Crystal	Symmetry	Case	Functional	Remark	Result
β-Ga2O3 (space group C2/m) doped with 1.6×10²¹ cm⁻³ Ce (4.17% substitution on the Ga sublattice)	-	ordered array of neutral impurities, 6 nearest-neighbor O, pure host's r2SCAN lattice, local symmetry C_s, spin-orbit coupling neglected	DFT (r2SCAN)	the same calculation in HSE06 missed its lab check; dopant states pin the Fermi level, so the carrier count is an estimate	ΔE_BM (pristine host, rigid-band model, equal electron density) 0.571 eV; rigid-band electron optical effective mass of the undoped host at equal carrier density 0.344 m₀; unscreened plasma frequency ħω_p (rigid-band model of the undoped host, same electron density) 1.13 eV
gaseous Si(nPr)F3	-	name: trifluoro(propyl)silane	B2GP-PLYP-D3(BJ)//ωB97X-D3(BJ)	not checked against measurements; the ion is at best metastable	E(neutral) − E(anion) at the anion's equilibrium geometry 1.58 eV
the gas-phase dissociative electron attachment e⁻ + Ru(CO)3(CNMe) → Ru(CO)2(CNMe)⁻ + CO	-	CNMe: methyl isocyanide	B2GP-PLYP-D3(BJ)//ωB97X-D3(BJ)	not checked against measurements	thermodynamic threshold energy at 0 K 0.57 eV
monoclinic HfO2	P21/c	interstitial Li, charge 0, spin 1/2, about C1 symmetry, nucleus: Hf with 7 O at 2.03 to 2.25 Å, 3.65 Å from the atom with the most spin	hybrid DFT (HSE06)	hardly checked against measurements for such a metal; this charge is never the stable one; the orbital term is left out, and may be large; the isotropic part lacks core polarization	A_iso(¹⁷⁷Hf) 9.59 MHz; axial hyperfine constant b of hafnium-177 with A∥ = a + 2b -0.34 MHz